PET-OMat-S (machine-learned potential) run on NaLi2Rh3S6 (sodium lithium rhodium sulfide) (R-3) finished: formation enthalpy = -0.79 eV/atom
TM run on ThOHCl (R-3m), sheet, 1 layer (remark: doubtful: it includes the strain energy of another functional's geometry) finished: formation enthalpy = -2.45 eV/atom